Calculated properties

orthorhombic Ga1 Hf1 W1 (No. 74)
functional: LDA
theoretical energy band gap: 0.0 eV

HfRuTi2N2 (Pm)
functional: r²SCAN+SOC
theoretical energy band gap: 0.0 eV

orthorhombic Ni1 Pt1 Sr1 (No. 74)
functional: LDA
theoretical energy band gap: 0.0 eV

rhombohedral Cu2 Mg1 Te2 (No. 166)
functional: HSE
theoretical energy band gap: 1.5 eV

rhombohedral Au3 Bi1 In1 Sn1 (No. 146), [11-20]–[1-100] shear strain: +5.4%
functional: GGA-PBEsol
theoretical energy band gap: 0.0 eV

ZrGeO4 (I41/a)
functional: GW (G₀W₀@PBE)
theoretical energy band gap: 5.8 eV

Ta2NbPd6Al3 (Cmmm)
functional: HSE
theoretical energy band gap: 0.0 eV

cubic perovskite barium zirconate, [110]–[001] shear strain: +3%
functional: HSE
theoretical energy band gap: 4.5 eV
expt.: unstrained BaZrO3 (cubic perovskite, Pm-3m): band gap = 5.3 eV

rhombohedral Pb4 S2 Se1 Te1 (No. 160)
functional: HSE
theoretical energy band gap: 0.8 eV

zinc silicate-III, [001]–[010] shear strain: +3%
functional: DD-RSH-CAM
theoretical energy band gap: 7.1 eV
expt.: unstrained Zn2SiO4 (willemite, R-3): band gap = 5.4 eV

Ba2ZnF6 (P-3m1), +1.5% uniaxial strain along [0001]
functional: HSE
theoretical energy band gap: 8.3 eV

α-germanium telluride (No. 160)
functional: HSE
theoretical energy band gap: 0.8 eV
expt.: optical gap = 0.8 eV (crystalline, approximate absorption edge, probably Burstein-shifted above the true gap)

Ca2MgAsClI2 (Pm)
functional: DD-r²SCANH+SOC
theoretical energy band gap: 2.8 eV

Zr2Ru3Sn (P-3m1)
functional: HISS+SOC
theoretical energy band gap: 1.2 eV

orthorhombic ordered W0.5Mo0.5Pt (No. 65)
functional: OFR2
theoretical energy band gap: 0.0 eV

Pb2Nb2O7 (Cmc21)
functional: BLYP
theoretical energy band gap: 2.7 eV